{"compound": "H-occupied O vacancy in amorphous In-Si oxide with In:Si = 14:1", "system": "charge 0, with H bonded to In at 1.86 Å, In at 2.13 Å, and 2.59 Å from the nearest O", "method": "DFT-r2SCAN", "remark": "a learned potential made the glass", "q_Bader(H) [e]": -0.44}
{"compound": "H-occupied O vacancy in amorphous In-Y oxide with In:Y = 5:1", "system": "charge 0, with H bonded to In at 1.81 Å, In at 2.08 Å, and 2.50 Å from the nearest O", "method": "DFT-r2SCAN", "remark": "a learned potential made the glass", "q_Bader(H) [e]": -0.44}
{"compound": "Nb₄N₃", "space_group": "I4/mmm", "system": "hydrogen diffusing interstitially, at the highest saddle for diffusion within the (001) plane, H next to 1 N", "method": "DFT-r2SCAN", "net Bader charge of hydrogen [e]": 0.26, "H Bader volume [Å³]": 1.7}
{"compound": "O vacancy occupied by a single H atom in amorphous In-Sn-Zn-O (In:Sn:Zn = 1:1:1)", "system": "charge 0, with H bonded to Sn at 1.83 Å, Sn at 2.12 Å, and 2.52 Å from the nearest O", "method": "DFT-r2SCAN", "remark": "a learned potential made the glass", "q_Bader(H) [e]": -0.42}
{"compound": "added hydrogen atom in amorphous Ti₄₇N₃₃O₂₀", "system": "in one cell, at the highest saddle of the easiest endless path, with nearby atoms Ti 1.74, N 2.31, O 2.32 Å away", "method": "DFT-r2SCAN", "remark": "a learned potential made the glass", "Bader effective charge of H [e]": -0.45, "approximate partial volume of H [Å³]": 2.0, "maximum host-atom displacement (O atom) [Å]": 0.40}
{"compound": "H-occupied O vacancy in amorphous Ga-Sn oxide with Ga:Sn = 1:1", "system": "charge 0, with H bonded to Sn at 1.83 Å, Sn at 2.16 Å, and 2.76 Å from the nearest O", "method": "DFT-r2SCAN", "remark": "a learned potential made the glass", "q_Bader(H) [e]": -0.36}
{"compound": "an O vacancy holding one H in amorphous In-W oxide (In:W = 5:1)", "system": "charge 0, with H bonded to W at 1.72 Å, and 2.34 Å from the nearest O", "method": "DFT-r2SCAN", "remark": "a learned potential made the glass", "q_Bader(H) [e]": -0.35}